Calculations on TiVO3 in No. 161 with r²SCAN+U and HSE06 yield an effective e_33 along the optimum direction of 3.17 C/m², a longitudinal piezoelectric d constant maximised over direction of 13.4 pC/N, a largest shear piezoelectric strain coefficient of 26.8 pC/N, an absolute value of the hydrostatic piezoelectric modulus d_h of 9.0 pC/N, a highest longitudinal piezoelectric coefficient g of 41.8 mV m/N and a largest electromechanical coupling k_t² of 10.5 %.

With r²SCAN and PBEsol+U, we obtain for GaCr3HfSe8 in No. 160 an effective e_33 along the optimum direction of 0.16 C/m², a longitudinal piezoelectric d constant maximised over direction of 1.9 pC/N, a largest shear piezoelectric strain coefficient of 4.5 pC/N, an absolute value of the hydrostatic piezoelectric modulus d_h of 2.1 pC/N, a highest longitudinal piezoelectric coefficient g of 13.9 mV m/N and a largest electromechanical coupling k_t² of 0.2 %.

Calculations on ordered Mg0.5Hg0.5SiAs2 in No. 82 with r2SCAN yield an effective e_33 along the optimum direction of 0.09 C/m², a longitudinal piezoelectric d constant maximised over direction of 1.1 pC/N, a largest shear piezoelectric strain coefficient of 3.8 pC/N, an absolute value of the hydrostatic piezoelectric modulus d_h of 0.0 pC/N, a highest longitudinal piezoelectric coefficient g of 8.6 mV m/N and a largest electromechanical coupling k_t² of 0.1 %.

Calculations on rubidium triborate in No. 19 with r2SCAN yield an effective e_33 along the optimum direction of 0.16 C/m², a longitudinal piezoelectric d constant maximised over direction of 2.9 pC/N, a largest shear piezoelectric strain coefficient of 9.5 pC/N, an absolute value of the hydrostatic piezoelectric modulus d_h of 0.0 pC/N, a highest longitudinal piezoelectric coefficient g of 61.6 mV m/N and a largest electromechanical coupling k_t² of 1.3 %.

Calculations on CdZn3O4 in P3m1 with r2SCAN yield an effective e_33 along the optimum direction of 1.14 C/m², a longitudinal piezoelectric d constant maximised over direction of 12.9 pC/N, a largest shear piezoelectric strain coefficient of 28.2 pC/N, an absolute value of the hydrostatic piezoelectric modulus d_h of 0.9 pC/N, a highest longitudinal piezoelectric coefficient g of 117 mV m/N and a largest electromechanical coupling k_t² of 6.0 %.

With r2SCAN, we obtain for half-Heusler VCoGe an effective e_33 along the optimum direction of 1.92 C/m², a longitudinal piezoelectric d constant maximised over direction of 9.3 pC/N, a largest shear piezoelectric strain coefficient of 16.2 pC/N, an absolute value of the hydrostatic piezoelectric modulus d_h of 0.0 pC/N, a highest longitudinal piezoelectric coefficient g of 24.5 mV m/N and a largest electromechanical coupling k_t² of 3.0 %.

With r²SCAN+U and HSE06, we obtain for CaAgFeF6 in No. 102 an effective e_33 along the optimum direction of 0.11 C/m², a longitudinal piezoelectric d constant maximised over direction of 1.9 pC/N, a largest shear piezoelectric strain coefficient of 2.5 pC/N, an absolute value of the hydrostatic piezoelectric modulus d_h of 0.3 pC/N, a highest longitudinal piezoelectric coefficient g of 34.4 mV m/N and a largest electromechanical coupling k_t² of 0.2 %.

With r2SCAN, we obtain for La4O4Se3 in No. 38 an effective e_33 along the optimum direction of 1.23 C/m², an absolute value of the hydrostatic piezoelectric modulus d_h of 1.1 pC/N, a highest longitudinal piezoelectric coefficient g of 177 mV m/N, a largest electromechanical coupling k_t² of 5.3 %, a square of the largest thickness-shear coupling factor k of 42.9 % and a maximum e_31,f of 2.79 C/m².

With r²SCAN+U and HSE06, we obtain for Li2MnSiO4 in Pmn21 an effective e_33 along the optimum direction of 0.95 C/m², a longitudinal piezoelectric d constant maximised over direction of 9.3 pC/N, a largest shear piezoelectric strain coefficient of 11.8 pC/N, an absolute value of the hydrostatic piezoelectric modulus d_h of 1.2 pC/N, a highest longitudinal piezoelectric coefficient g of 123 mV m/N and a largest electromechanical coupling k_t² of 8.5 %.

Calculations on Zn3CrN4 in No. 31 with r2SCAN yield an effective e_33 along the optimum direction of 0.69 C/m², a longitudinal piezoelectric d constant maximised over direction of 3.7 pC/N, a largest shear piezoelectric strain coefficient of 7.1 pC/N, an absolute value of the hydrostatic piezoelectric modulus d_h of 0.4 pC/N, a highest longitudinal piezoelectric coefficient g of 22.0 mV m/N and a largest electromechanical coupling k_t² of 0.9 %.

Calculations on NaAs in No. 19 with r2SCAN yield an effective e_33 along the optimum direction of 0.01 C/m², an absolute value of the hydrostatic piezoelectric modulus d_h of 0.0 pC/N, a largest electromechanical coupling k_t² of 0.0 %, a maximum e_31,f of 0.24 C/m² and a maximum energy harvesting figure of merit of 0.55 GPa.

With r2SCAN, we obtain for melilite-type Ba2ZnGe2O7 an effective e_33 along the optimum direction of 0.10 C/m², a longitudinal piezoelectric d constant maximised over direction of 1.4 pC/N, a largest shear piezoelectric strain coefficient of 4.0 pC/N, an absolute value of the hydrostatic piezoelectric modulus d_h of 0.0 pC/N, a highest longitudinal piezoelectric coefficient g of 17.4 mV m/N and a largest electromechanical coupling k_t² of 0.1 %.

Calculations on GaAl2As3 in No. 9 with r2SCAN yield an effective e_33 along the optimum direction of 0.14 C/m², a longitudinal piezoelectric d constant maximised over direction of 1.2 pC/N, a largest shear piezoelectric strain coefficient of 2.1 pC/N, an absolute value of the hydrostatic piezoelectric modulus d_h of 0.0 pC/N, a highest longitudinal piezoelectric coefficient g of 12.0 mV m/N and a largest electromechanical coupling k_t² of 0.1 %.

Calculations on zirconium(IV) sulfide in No. 186 with r²SCAN+rVV10 and r²SCAN yield an effective e_33 along the optimum direction of 0.03 C/m², a longitudinal piezoelectric d constant maximised over direction of 3.7 pC/N, a largest shear piezoelectric strain coefficient of 9.9 pC/N, an absolute value of the hydrostatic piezoelectric modulus d_h of 0.7 pC/N, a highest longitudinal piezoelectric coefficient g of 16.1 mV m/N and a largest electromechanical coupling k_t² of 0.0 %.

Calculations on Au2(SeO3)2(SeO4) in No. 36 with r²SCAN+rVV10 and r²SCAN yield an effective e_33 along the optimum direction of 0.36 C/m², a longitudinal piezoelectric d constant maximised over direction of 16.2 pC/N, a largest shear piezoelectric strain coefficient of 37.3 pC/N, an absolute value of the hydrostatic piezoelectric modulus d_h of 7.2 pC/N, a highest longitudinal piezoelectric coefficient g of 268 mV m/N and a largest electromechanical coupling k_t² of 6.8 %.

With r²SCAN and HSE06, we obtain for AgMg3(CO3)4 in No. 5 an effective e_33 along the optimum direction of 0.27 C/m², a longitudinal piezoelectric d constant maximised over direction of 1.9 pC/N, a largest shear piezoelectric strain coefficient of 3.8 pC/N, an absolute value of the hydrostatic piezoelectric modulus d_h of 1.8 pC/N, a highest longitudinal piezoelectric coefficient g of 27.2 mV m/N and a largest electromechanical coupling k_t² of 0.5 %.